Computed values

crystal; case; method; remark; result
the reaction SiH2Cl2* → SiHCl2* + H* on Si-terminated CoSi2(111) precovered with 6.3 CH2CHCH2 per nm²; 1.12 nm² cell; rev-vdW-DF2; "the surface itself rearranges; the search may have missed a lower arrangement of the layer; the barrier may be too low, as DFT didn't follow the whole path; a lower path may have been missed"; "breaking Si-H bond distance at the TS 2.18 Å; magnitude of the TS imaginary frequency with the slab atoms held fixed 226 cm⁻¹; q_ads(TS), net Bader charge -0.49 e; E_ZPE(TS) − E_ZPE(IS) -0.09 eV"
SiH(CH3)3* → Si(CH3)3* + H* on Ru(0001) precovered with 11.8 Si/nm²; supercell area of 1.02 nm²; rev-vdW-DF2; "the surface itself rearranges; counts from the reactant's rearranged layer"; "breaking Si-H bond distance at the TS 1.68 Å; magnitude of the TS imaginary frequency with the slab atoms held fixed 138 cm⁻¹; q_ads(TS), net Bader charge -0.11 e; E_ZPE(TS) − E_ZPE(IS) -0.05 eV"
elementary step *SiH2Br → *SiHBr + *H on the Si/Ti-terminated (131) facet of TiSi2 (C54 structure, a < b < c); -; rev-vdW-DF2; the barrier may be too low, as DFT didn't follow the whole path; "breaking Si-H bond distance at the TS 2.10 Å; magnitude of the TS imaginary frequency with the slab atoms held fixed 188 cm⁻¹; q_ads(TS), net Bader charge -0.87 e; E_ZPE(TS) − E_ZPE(IS) -0.08 eV"
elementary step Si2H6* + * → SiH3SiH2* + H* on Mo3Si(110) with Si termination; -; rev-vdW-DF2; the barrier may be too low, as DFT didn't follow the whole path; "breaking Si-H bond distance at the TS 2.34 Å; magnitude of the TS imaginary frequency with the slab atoms held fixed 423 cm⁻¹; q_ads(TS), net Bader charge -0.49 e; E_ZPE(TS) − E_ZPE(IS) -0.08 eV"
reaction Si2H6* + Cl* → SiH3SiH2* + HCl* on Mo/Si-terminated tetragonal MoSi2(110); -; rev-vdW-DF2; -; "breaking Si-H bond distance at the TS 2.56 Å; H–Cl distance in the transition state, forming bond 1.33 Å; magnitude of the TS imaginary frequency with the slab atoms held fixed 62 cm⁻¹; q_ads(TS), net Bader charge -0.49 e; E_ZPE(TS) − E_ZPE(IS) -0.05 eV"
the reaction SiH2N(CH3)2* → SiHN(CH3)2* + H* on W(110); -; rev-vdW-DF2; -; "breaking Si-H bond distance at the TS 1.98 Å; magnitude of the TS imaginary frequency with the slab atoms held fixed 420 cm⁻¹; q_ads(TS), net Bader charge -0.46 e"
elementary step SiHI* + * → SiI* + H* on Mo5Si3(110) with Si termination; -; rev-vdW-DF2; -; "breaking Si-H bond distance at the TS 1.86 Å; magnitude of the TS imaginary frequency with the slab atoms held fixed 169 cm⁻¹; q_ads(TS), net Bader charge -0.26 e; E_ZPE(TS) − E_ZPE(IS) -0.05 eV"
bond scission of adsorbed SiHOH that gives SiOH* and H* on molybdenum (321); -; rev-vdW-DF2; -; "breaking Si-H bond distance at the TS 1.94 Å; magnitude of the TS imaginary frequency with the slab atoms held fixed 376 cm⁻¹; q_ads(TS), net Bader charge -0.49 e; E_ZPE(TS) − E_ZPE(IS) -0.05 eV"
the reaction SiH3OCH(CH2N(CH3)2)(CH3)* → SiH2OCH(CH2N(CH3)2)(CH3)* + H* on Si-terminated NiSi2(111); -; rev-vdW-DF2; it probably has a faster way to split; "breaking Si-H bond distance at the TS 1.72 Å; magnitude of the TS imaginary frequency with the slab atoms held fixed 365 cm⁻¹; q_ads(TS), net Bader charge -0.23 e; E_ZPE(TS) − E_ZPE(IS) -0.07 eV"
the reaction SiH3N(C(CH3)(NCH3))(CH3)* → SiH2N(C(CH3)(NCH3))(CH3)* + H* on Ni-terminated δ-Ni2Si(100) (axes b < a < c); -; rev-vdW-DF2; it probably has a faster way to split; "breaking Si-H bond distance at the TS 2.03 Å; magnitude of the TS imaginary frequency with the slab atoms held fixed 342 cm⁻¹; q_ads(TS), net Bader charge 0.01 e; E_ZPE(TS) − E_ZPE(IS) -0.04 eV"
Si2H6* → SiH3SiH2* + H* on Rh(111) precovered with 9.9 Si/nm²; supercell area of 1.01 nm²; rev-vdW-DF2; -; "breaking Si-H bond distance at the TS 1.66 Å; magnitude of the TS imaginary frequency with the slab atoms held fixed 217 cm⁻¹; q_ads(TS), net Bader charge -0.13 e; E_ZPE(TS) − E_ZPE(IS) -0.08 eV"
reaction SiH4* + Cl* → SiH3* + HCl* on the Co/Si-terminated CoSi(100) surface; -; rev-vdW-DF2; -; "breaking Si-H bond distance at the TS 2.12 Å; H–Cl distance in the transition state, forming bond 1.43 Å; magnitude of the TS imaginary frequency with the slab atoms held fixed 57 cm⁻¹; q_ads(TS), net Bader charge -0.22 e; E_ZPE(TS) − E_ZPE(IS) -0.05 eV"
elementary step SiHCl* + * → SiCl* + H* on NbSi2(10-12) with Si termination; -; rev-vdW-DF2; -; "breaking Si-H bond distance at the TS 1.94 Å; magnitude of the TS imaginary frequency with the slab atoms held fixed 365 cm⁻¹; q_ads(TS), net Bader charge -0.47 e; E_ZPE(TS) − E_ZPE(IS) -0.05 eV"
decomposition of adsorbed SiHOCH3 to adsorbed SiOCH3 and adsorbed H on silicon-terminated HfSi(210) (indexed with b < c < a); -; rev-vdW-DF2; -; "breaking Si-H bond distance at the TS 2.15 Å; magnitude of the TS imaginary frequency with the slab atoms held fixed 752 cm⁻¹; q_ads(TS), net Bader charge -0.71 e; E_ZPE(TS) − E_ZPE(IS) -0.09 eV"
decomposition of adsorbed Si3H8 to adsorbed SiH3SiH2SiH2 and adsorbed H on silicon-terminated TiSi(210) (indexed with b < c < a); -; rev-vdW-DF2; it probably has a faster way to split; "breaking Si-H bond distance at the TS 1.76 Å; magnitude of the TS imaginary frequency with the slab atoms held fixed 372 cm⁻¹; q_ads(TS), net Bader charge -1.28 e; E_ZPE(TS) − E_ZPE(IS) -0.09 eV"
scission of chemisorbed SiH2I into adsorbed SiHI and adsorbed H on CsCl-type RuSi(110) with Ru/Si termination; -; rev-vdW-DF2; -; "breaking Si-H bond distance at the TS 1.73 Å; magnitude of the TS imaginary frequency with the slab atoms held fixed 39 cm⁻¹; q_ads(TS), net Bader charge -0.02 e; E_ZPE(TS) − E_ZPE(IS) -0.07 eV"
the reaction SiH4* + Cl* → SiH3* + HCl* on Si/Ti-terminated Ti5Si3(0001); -; rev-vdW-DF2; the program warned about an electronic state; "breaking Si-H bond distance at the TS 2.05 Å; H–Cl distance in the transition state, forming bond 1.38 Å; magnitude of the TS imaginary frequency with the slab atoms held fixed 557 cm⁻¹; q_ads(TS), net Bader charge -0.96 e; E_ZPE(TS) − E_ZPE(IS) -0.09 eV"
the reaction SiH2OC(CH3)(CHC(CH3)(O))* → SiHOC(CH3)(CHC(CH3)(O))* + H* on Ni/Si-terminated NiSi(111); -; rev-vdW-DF2; the barrier may be too low, as DFT didn't follow the whole path; "breaking Si-H bond distance at the TS 2.30 Å; magnitude of the TS imaginary frequency with the slab atoms held fixed 567 cm⁻¹; q_ads(TS), net Bader charge -2.19 e; E_ZPE(TS) − E_ZPE(IS) -0.07 eV"
surface reaction Si2H6_ads + Cl_ads → SiH3SiH2_ads + HCl_ads on Si-terminated TaSi2(10-12); -; rev-vdW-DF2; a lower path, on which other bonds change too, may exist; "breaking Si-H bond distance at the TS 2.10 Å; H–Cl distance in the transition state, forming bond 1.61 Å; magnitude of the TS imaginary frequency with the slab atoms held fixed 940 cm⁻¹; q_ads(TS), net Bader charge -0.72 e; E_ZPE(TS) − E_ZPE(IS) -0.13 eV"
bond scission of adsorbed SiH2CH3 that gives SiHCH3* and H* on copper (111); -; rev-vdW-DF2; -; "breaking Si-H bond distance at the TS 2.16 Å; magnitude of the TS imaginary frequency with the slab atoms held fixed 533 cm⁻¹; q_ads(TS), net Bader charge 0.04 e; E_ZPE(TS) − E_ZPE(IS) -0.08 eV"